formula; case; functional; remark; result
bare Ru(0001); "(1-ethyl-1,4-cyclohexadiene)(ethylbenzene)ruthenium adsorbed on a full inhibitor layer of pyridine (bound by pyridine → pyridine*; 2.5 per nm²), less one molecule per cell,, 1.57 nm² cell"; transition-state theory on r2SCAN+rVV10; "not checked against measurements; with estimated vibrations"; "activation energy for molecular desorption from the Arrhenius equation at 250 °C 1.69 eV; log10 of the pre-exponential for desorption of the adsorbed molecule without reaction, in s⁻¹, at 250 °C 18.6; log10 of the molecular desorption rate constant in s⁻¹ at 150 °C -1.6; log10 of the molecular desorption rate constant in s⁻¹ at 250 °C 2.3; log10 of the molecular desorption rate constant in s⁻¹ at 350 °C 4.9"
a-HfO2 (6.7 OH/nm²); (1,3-cyclohexadiene)(p-cymene)ruthenium adsorbed, A = 1.19 nm² per cell; transition-state theory on HSE06-D3(BJ)//r2SCAN+rVV10; "not checked against measurements; one patch of a glass that a learned potential made"; "activation energy for molecular desorption from the Arrhenius equation at 250 °C 1.67 eV; log10 of the molecular desorption rate constant in s⁻¹ at 150 °C -1.2; log10 of the molecular desorption rate constant in s⁻¹ at 250 °C 2.6; log10 of the molecular desorption rate constant in s⁻¹ at 350 °C 5.1; log10 of the molecular desorption rate constant in s⁻¹ at 450 °C 7.0"
a-SiO2 (4.1 OH/nm²); "trimethylaluminium adsorbed on a full inhibitor layer of acetic acid (bound by AcOH + OH* → C2H3O2* + H2O; 3.4 per nm²), less one molecule per cell,, A = 1.45 nm² per cell"; transition-state theory on rev-vdW-DF2//r2SCAN+rVV10; "not checked against measurements; one patch of a glass that a learned potential made; the slab has a lower form; with estimated vibrations"; "activation energy for molecular desorption from the Arrhenius equation at 250 °C 0.93 eV; log10 of the molecular desorption rate constant in s⁻¹ at 150 °C 7.5; log10 of the molecular desorption rate constant in s⁻¹ at 250 °C 9.6; log10 of the molecular desorption rate constant in s⁻¹ at 350 °C 11.0"
NH2/NH-terminated amorphous Si3N4 (4.3 NH2/nm², 4.3 NH/nm²); "tricarbonyl(trimethylenemethane)ruthenium adsorbed on a full inhibitor layer of benzotriazole (bound by benzotriazole + NH2* → C6H4N3* + NH3; 3.4 per nm²), less one molecule per cell,, A = 1.16 nm² per cell"; transition-state theory on rev-vdW-DF2//r2SCAN+rVV10; "not checked against measurements; one patch of a glass that a learned potential made; the slab has a lower form; with estimated vibrations"; "activation energy for molecular desorption from the Arrhenius equation at 250 °C 0.50 eV; log10 of the molecular desorption rate constant in s⁻¹ at 150 °C 11.6; log10 of the molecular desorption rate constant in s⁻¹ at 250 °C 12.8"